Calculated properties

r2SCAN+rVV10 run on thortveitite-type lutetium pyrosilicate, Se replacing O (site 3 of 3), substituted fraction x = 1/28 finished: energy of substitution = 5.2 eV
r2SCAN run on Ta2Nb3C2N3 in P3m1, #156, Se replacing C (next to 6 Ta), substituted fraction x = 1/8 finished: DOS within ~0.4 eV of EF = 0.388 states/eV per atom
PBEsol run on NbMo2Pt(110) surface in Ama2, #40, 4.1 Å slab finished: calculated band gap Eg = 0.0 eV
PBEsol run on Rb2NbCl6 in Fm-3m, (111) surface, 17.2 Å film finished: electron work function = 3.9 eV
PBEsol run on TiIrCo6 in P4/mmm, #123, neutral Co-on-Ir antisite, simulation box of 32 atoms finished: DOS within ~0.4 eV of EF = 1.403 states/eV per atom, spin polarization near EF = -10.46 %, total spin magnetic moment of the cell = 22.05 μB, maximum site-projected spin moment = 1.786 μB
HSE06 run on V3AlC2 in P6_3/mmc, #194, N replacing C, substituted fraction x = 1/16 finished: DOS within ~0.4 eV of EF = 0.354 states/eV per atom
r2SCAN run on ilmenite CdSnO3 in R-3, Ru substituting for Sn, 1 in 8 finished: energy of substitution = 2.6 eV
r2SCAN run on InGa2AlP4 in P-42m, #111 finished: average volume per atom = 22 Å^3/atom